Within DFT-PBEsol, the (100) surface plane of orthorhombic InGaAlSb3 in Imm2 (8.9 Å thick layer) is found to have a γ_surf of 0.52 J m-2.

Within DFT-PBE, the (110) surface plane of orthorhombic Fe2CoNiB2 in Fmm2 (5.4 Å thick layer) is found to have a γ_surf of 2.40 J m-2.

Within PET-OMat-S (machine-learned potential), the (111) surface of TiAg3 in Pm-3m (9.4 Å film) is found to have a γ_surf of 0.83 J m-2.

The (001) surface plane of tetragonal AlSc2N3 in I4/mmm (6.5 Å thick layer) was studied in DFT-PBEsol (remark: doubtful: it includes the strain energy of another functional's geometry), where its γ_surf equals 1.20 J m-2.

Within MACE-MPA-0 (machine-learned potential), the (010) surface plane of monoclinic InGaSb2 in Cm (11.6 Å thick layer) is found to have a γ_surf of 0.27 J m-2.

Within DFT-PBE, the (11-20) surface plane of trigonal Mg2Sb3 in P-3m1 (9.6 Å thick layer) is found to have a γ_surf of 0.35 J m-2.

Within DFT-PBE, the (11-20) surface of HfZrNbN3 in P3m1 (9.6 Å film) is found to have a γ_surf of 2.34 J m-2.

The (11-20) surface plane of trigonal GaAlNAs in P3m1 (7.1 Å thick layer) was studied in RPBE (remark: doubtful: it includes the strain energy of another functional's geometry), where its γ_surf equals -0.08 J m-2.

Within DFT (LDA), the (110) surface plane of β-cristobalite silicon(IV) oxide in I-42d (10.6 Å thick layer) (remark: doubtful: it includes the strain energy of another functional's geometry) is found to have a γ_surf of 2.19 J m-2. Experimentally, SiO2 (phase not stated) has a mean surface energy of 0.3 J/m².

The (110) surface of Ta in Im-3m (9.3 Å film) was studied in BLYP, where its γ_surf equals 1.75 J m-2. As measured, Ta (bcc, Im-3m) has a mean surface energy of 2.8 J/m².

The (001) surface of LiInO2 in I41/amd (4.6 Å film) was studied in DFT-PBEsol, where its γ_surf equals 0.88 J m-2.

Within DFT-PBEsol, the (110) surface plane of orthorhombic Cs2PdPt2Se4 in Fmmm (5.7 Å thick layer) (remark: doubtful: the cells may differ in a second way, such as a distortion that only some of them made, so their differences needn't come from the stated change) is found to have a γ_surf of 0.73 J m-2.

Within DFT-PBE, the (110) surface plane of D03 Cu3Al (4.1 Å thick layer) is found to have a γ_surf of 1.33 J m-2.

The (100) surface plane of tetragonal VIr3 in I4/mmm (5.7 Å thick layer) was studied in PET-MAD-S 1.6 (machine-learned potential), where its γ_surf equals 3.36 J m-2.

Within DFT-PBE, the (101) surface of HfNbO4 in P4/mmm (8.7 Å film) is found to have a γ_surf of 0.85 J m-2.

The (001) surface plane of monoclinic CoNiSi2 in P2_1 (4.4 Å thick layer) was studied in revPBE (remark: doubtful: it includes the strain energy of another functional's geometry), where its γ_surf equals 1.31 J m-2.